Computed values

formula; case; theory; remark; result
cubic aluminium antimonide; interstitial Cl atom; HSE06; "a lower state may be missing; not converged with the cell's size; spin-orbit coupling matters here, and is left out; this method missed its lab check"; "E(1+/1-) - E_VBM 0.49 eV; E_CBM - E(1+/1-) 1.26 eV"
WF6 adsorbed on bare InP(110); coverage 0.68 per nm², intact; HSE06-D3//r2SCAN+rVV10; the same calculation in r2SCAN+rVV10 missed its lab check; energy of adsorption, negative when adsorption is favorable -0.86 eV
reaction Mo(cyclo[C(CHCH3)CHCHCHCH])(EtCp)* → Mo(EtCp)* + cyclo[C(CHCH3)CHCHCHCH]* on Mo(110); -; RPBE//rev-vdW-DF2; this method puts whole depositions too far uphill; energy change of the surface reaction, each species adsorbed on its own 0.46 eV
native copper oxide modeled as Cu2O(100) with 5.6 bridging OH nm⁻²; "reaction SiMe2(NMe2)2 → SiMe2(NMe2)* + NMe2* (with further changes of bonds; SiMe2(NMe2)2 = bis(dimethylamino)dimethylsilane), 1.43 nm² cell, gas at 10 Pa"; transition-state theory on r2SCAN+rVV10; "this method missed its lab check on sticking probabilities; the saddle covers only part of the step; with estimated vibrations"; "log10 of the prefactor of the reaction from the adsorbed state in s⁻¹ at 250 °C 12.2; log k (base 10, k in s⁻¹) for the surface reaction from the adsorbed state at 250 °C -2.3"
gas-phase reaction SbH2(OtBu) → SbH + tBuOH; -; r2SCAN-D4//PBE0-D3(BJ); not checked against measurements; reaction enthalpy ΔH_r at T = 298 K 87.2 kJ/mol
CH/γ-TiAl(110) (Al-terminated); -; rev-vdW-DF2; this method missed its lab check; formation energy relative to CH4(g) and H2(g) 0.69 eV
amorphous InGaZnO4 (cooled at 3 K/ps); "O atom (neighbours Ga at 1.81 Å (which has 3 O), Zn at 1.96 Å (4 O), In at 2.20 Å (5 O); 1.99 Å from the defect) at an O vacancy (charge +1; the missing O was bonded to 3 Ga; nearest metals Ga at 1.8 Å, Ga at 2.0 Å, Ga at 2.4 Å, Ga at 2.8 Å and Zn at 3.4 Å)"; r2SCAN; "not checked against measurements; a learned potential made the glass; this form is never the stable one in HSE06"; "isotropic ¹⁷O hyperfine constant a_iso -29.3 MHz; ¹⁷O hyperfine coupling A_xx (smallest-magnitude principal value) -13.5 MHz; oxygen-17 principal hyperfine parameter A of intermediate magnitude -14.2 MHz; ¹⁷O hyperfine coupling A_zz (largest-magnitude principal value) -60.2 MHz"
germanium dangling bond with two Ge neighbors and one O neighbor, near the interface between Ge(001) and GeO2; 0.9 Å into the Ge from interface 1, total charge 0, reaction: Ge-H → bare Ge + H in a nearby bond; RPBE; "one path at one site in one model; more than one step, with one saddle converged; not checked against measurements"; "barrier for the forward reaction 1.61 eV; back-reaction barrier, E_b,rev 0.58 eV"
Si0.5Ge0.5(100)-(2×1), with one H on each dimer atom; "etch step (*Ge)(*Si)SiF2 + HF(g) → (*Si)SiF3 + *GeH (HF breaking the Si-Ge back bond; once the site has reacted with 1 HF), at a site where one Si atom starts bonded to F at 1.60, F at 1.60, Si at 2.35, Ge at 2.38 Å, 1.22 nm² cell"; rev-vdW-DF2//r2SCAN+rVV10; "r2SCAN+rVV10 missed its lab check on barriers; one random arrangement of the alloy"; "E(TS) − E(adsorbed state) 1.32 eV; E_TS relative to the separated reactants 1.17 eV; transition-state energy relative to the final state, E_TS − E_FS 2.07 eV; highest overall barrier between any state and a later state on the energy profile 1.32 eV"
gaseous MnCp(CO)2(SMe2); -; ωB97M-V//PBE0-D3(BJ); -; multiplicity (2S + 1) of the ground state 1
third intermediate in the aqueous cleavage of the Si-N bond of Si(NHSiH3)(NH2)2-NH2 (a cluster model of silicon nitride) by H3PO4; "3 further explicit waters, etchant at 1 mol/L, associative path; at this point: adduct"; B3LYP-D4/C-PCM; -; "Si–N(leaving group) distance 1.938 angstrom; new Si–O bond length 1.638 angstrom; new bond–leaving group bond angle 92 degrees"
gas-phase dissociative ionization e⁻ + Ni(OH)(acac) → Ni(acac)⁺ + OH + 2 e⁻; acac: acetylacetonato; ωB97M-V//ωB97X-D3(BJ); not checked against measurements; thermodynamic threshold (T = 0 K) 10.78 eV